HfPdIn2 (P4/mmm), Zn substituting for In, 1 in 16; DFT (PBEsol); energy of substitution 0.21 eV
Ti₃Bi intermetallic (I4/mcm); r2SCAN meta-GGA; lattice parameter a 10.75 angstrom; unit cell dimension c 5.310 angstrom; density 7.634 g/cm^3; average nearest-neighbor distance 2.732 angstrom; separation of the closest pair of atoms 2.655 angstrom